First-principles data

| Compound | System | Method | Remark | Result |
|---|---|---|---|---|
| α-quartz SiO2(10-10) with 7.6 vicinal silanols per nm² | reaction O-H* + SiH3(NiPr2) → O-SiH3* + HNiPr2 (first ligand exchange), 1.31 nm² cell | transition-state theory on r2SCAN+rVV10 | this method missed its lab check on barriers | log10 of the rate constant of crossing the barrier in s⁻¹ (from an intermediate, 100 °C) 11.4; log10 of the rate constant of crossing the barrier in s⁻¹ (from an intermediate, 200 °C) 11.7; log10 of the rate constant of crossing the barrier in s⁻¹ (from an intermediate, 300 °C) 11.9; log10 of the rate constant of crossing the barrier in s⁻¹ (from an intermediate, 400 °C) 12.0 |
| hydroxylated α-Al2O3(0001), with 15.3 bridging OH per nm² | reaction (O)2AlMe* + H2O → (O)2Al(OH)* + CH4 (co-reactant's ligand exchange; following O-H* + AlMe3 → O-AlMe2* + CH4 and then O-H* + O-AlMe2* → (O)2AlMe* + CH4; the grafted Al is bonded to two O and one OH of the surface), 1.37 nm² cell | transition-state theory on ωB97M-V//r2SCAN+rVV10 | r2SCAN+rVV10 missed its lab check on barriers | log10 of the rate constant of crossing the barrier in s⁻¹ (from the adsorbed state, 300 °C) 1.8; log10 of the rate constant of crossing the barrier in s⁻¹ (from the adsorbed state, 400 °C) 3.3 |